Compound & Symmetry & System & Theory & Remark & Result \\
\hline
PdY & Cmcm & axes a < c < b & r²SCAN + Boltzmann transport with electron-phonon scattering & this method missed its lab check & ρ_a(295 K), phonon-limited 15.2 uOhm cm; phonon-limited electrical resistivity along b at 295 K 26.8 uOhm cm; electrical resistivity due to phonon scattering at 295 K, current along c 10.8 uOhm cm; electron-phonon resistivity ρ_e-ph at 295 K (inverse of the orientationally averaged conductivity) 15.3 uOhm cm; electron mean free path at 295 K, ρλ/ρ_ph 8.19 nm \\
the gas-phase dissociative ionization e⁻ + CF3O → CF3 + O⁺ + 2 e⁻ & - & parent molecule: trifluoromethoxy radical & r²SCAN-D4//ωB97X-D3(BJ) & not checked against measurements & thermochemical threshold at 0 K 17.93 eV \\
rutile-structured TiO₂ with Ti-site Ge substitution (1 in 8 f.u.) & - & film orientation: (001), biaxial strain: +2%, SG: C2/m, axes: ideal rutile cell, a ≤ b, T: 0 K, single domain, constant strain & LDA & the same calculation in r2SCAN+rVV10 missed its lab check; functionals disagree on whether it's polar; undoped rutile TiO2 comes out much too soft & average total (electronic + ionic) dielectric constant 220; static k value in the film thickness direction 205; total (electronic + ionic) dielectric constant along a 228; zero-frequency dielectric constant for E ∥ b 228; zero-frequency relative permittivity for E ∥ c 205 \\
initially bare Cu(110), after adsorbing 8.4 F per nm² & - & 0.72 nm² cell & r²SCAN+rVV10 & from a provisional projection & mean F-Cu ICOHP for added F bonded to 2 Cu -1.76 eV; mean fluorine–copper bond order (ICOBI) for added fluorine bound to 2 Cu 0.19 \\
clean TiN(100) & - & surface Ti atom (bonded to 5 N, and to O of the adsorbate; 0.2 Å above the adsorbate-free surface's top heavy atom) beside the adsorbed product of the step MoO2Cl2 → MoO2Cl* + Cl*, at a coverage of 0.86/nm² & r²SCAN on r²SCAN+rVV10 geometries & the product may have lower forms & ground-state Bader charge of Ti 1.95 e; q_Bader(Ti) with the core hole (hole charge included) 1.59 e \\
In-Ta co-doped m-Hf₀.₅Zr₀.₅O₂ (P21/c), 3.12 cat% In and 3.12 cat% Ta & - & zero external stress, random alloy modelled by one Hf₁₅Zr₁₅InTaO₆₄ SQS & r²SCAN+rVV10 & - & mass density 8.051 g/cm^3; effective polar phonon wavenumber 346 cm^-1 \\
interstitial Cl in amorphous In-Zn oxide (In:Zn = 1:3) & - & at a site where it rests at charge -1 as a chloride ion, with Cl bonded to Zn at 2.42 Å, Zn at 2.48 Å, Zn at 2.49 Å, Zn at 2.65 Å, Fermi level at the conduction band minimum, against ½Cl2 & DD-PBE0 & a learned potential made the glass; not checked against measurements; one site in one model & defect formation energy E^f[X^q] for q = -1 -0.45 eV \\
Au(OH)(g) dissociating to Au(g) and OH(g) & - & - & B2GP-PLYP-D3(BJ)//ωB97X-D3(BJ) & not checked against measurements & dissociation energy at 0 K 2.31 eV \\